First-principles data

## trigonal Zr$_{6}$N [P-31m]
HSE12s results
cell volume per atom: 20.7 Å3/atom

## monoclinic Ba$_{4}$Zn$_{2}$SbAsBi$_{2}$ [Cm]
PBEsol results
G$_{VRH}$: 15.90 GPa
polycrystalline Young's modulus (Hill): 40.20 GPa
VRH Poisson's ratio: 0.264
speed of sound (longitudinal, polycrystalline): 2.859 km s⁻¹
speed of sound (shear waves, polycrystal): 1.619 km s⁻¹
θ$_{D}$^el: 163.2 K

## TaW2B6 [R-3m], -1.5% uniaxial strain along [11-20]
r²SCAN+SOC results
computed energy gap: 0.00 eV

## trigonal BaOsAsO$_{6}$ [P312]
r²SCAN results
remark: not the ground state; doubtful: two programs disagree under PBEsol
⟨d⟩ from the Os site to its 6 NNs: 1.964 Å

## tetragonal MgBe$_{2}$HgTe$_{4}$ [P-42m]
LDA results
remark: doubtful: it includes the strain energy of another functional's geometry
ΔH$_{f}$: -0.36 eV/atom

## Nb4As3P [C2]
LDA results
speed of sound (shear waves, polycrystal): 3.672 km s⁻¹
θ$_{D}$^el: 478.5 K

## orthorhombic NiCuGa [Amm2]
PBEsol results
θ$_{D}$^el: 379.3 K

## trigonal Ca$_{2}$PH [P-3m1]
PBEsol results
electron band mass: 0.71 m_e